monoclinic FeRuTe4 (P2/m) / DFT (r2SCAN) / theoretical band gap 0.43 eV
hexagonal Zr2N2Te (P6_3/mmc) / DFT (r2SCAN) / theoretical band gap 0.00 eV
Li6NBrCl2 (C2/m) / hybrid DFT (HSE06) / theoretical band gap 3.64 eV
cubic double perovskite Sr2AlNbO6 / GW (G₀W₀@r2SCAN) / theoretical band gap 5.10 eV
monoclinic CsAcTiS4 (P2_1/m) / hybrid DFT (HSE06) / theoretical band gap 3.31 eV
trigonal KAgPtF6 (P-31c) / hybrid DFT (HSE06) / theoretical band gap 3.96 eV
monoclinic Sr2CaPbBr8 (P2/m) / hybrid DFT (HSE06) / theoretical band gap 4.58 eV
tetragonal Sc5Sn2Sb (I4/mcm) / DFT (r2SCAN) / theoretical band gap 0.00 eV
Ba3ZnRuIrO9 (P-3m1) / DFT (r2SCAN) / theoretical band gap 0.15 eV
tetragonal InPuOTe2 (P4/nmm) / hybrid DFT (HSE06) / theoretical band gap 0.00 eV
tetragonal La7GaBi2N2 (I4/mmm) / r2SCAN+rVV10 / theoretical band gap 0.00 eV
ScV2O6 (Cm) / GW (G₀W₀@HSE06) / theoretical band gap 2.28 eV
orthorhombic Na2Si2Se5 (Cmcm) / hybrid DFT (HSE06) / theoretical band gap 3.49 eV
tetragonal K2NaPdF6 (I4/mmm) / hybrid DFT (HSE06) / theoretical band gap 2.69 eV
monoclinic C6H9N3OS (P2_1/c) / hybrid DFT (HSE06) / theoretical band gap 4.24 eV
rhombohedral Na2InPuBr6 (R3) / hybrid DFT (HSE06) / theoretical band gap 2.71 eV
trigonal Rb3Ca2PbBr9 (P-3m1) / hybrid DFT (HSE06) / theoretical band gap 4.83 eV
tetragonal MoNi6Zn (P4/mmm) / DFT (r2SCAN) / theoretical band gap 0.00 eV
monoclinic Fr5NpO6 (C2/m) / hybrid DFT (HSE06) / theoretical band gap 3.19 eV
monoclinic Cs4BiH (C2/c) / r2SCAN+rVV10 / theoretical band gap 0.86 eV
Zn2ScSbO6 (R3) / hybrid DFT (HSE06) / theoretical band gap 4.52 eV
monoclinic RbCaTiCl6 (C2/c) / hybrid DFT (HSE06) / theoretical band gap 2.81 eV
triclinic C18H17FO4 (P-1) / hybrid DFT (HSE06) / theoretical band gap 2.54 eV
monoclinic Cs2RbGe2Br7 (C2/m) / hybrid DFT (HSE06) / theoretical band gap 1.76 eV